Task: estimate the PBEsol at r2SCAN's lattice result for B on C's site next to interstitial C in C (space group Fd-3m) (charge 0, C1 but nearly Cs symmetry, local vibrational mode: the highest of 2, mainly a stretch of C-C).
Answer: harmonic frequency ω 2042 cm^-1

Task: estimate the PBE0-D3(BJ) on r2SCAN+rVV10 geometries result for the reaction Si-Si + HCl → Si-Cl + H-Si of one molecule with one Si-Si bond in Si52N56H16 model of Si-rich a-SiN:H with 13% hydrogen content (bond with the minimum transition-state energy among those sampled) (remark: barely checked against measurements; the glass is a bond-switching model; probably about 0.2 eV too low, to judge by coupled cluster on molecules; the molecule may have easier ways to react; the attacked bond doesn't fully break; a higher saddle may lie on the way).
Answer: ΔE‡ relative to the molecule's lowest minimum beside the bond 1.28 eV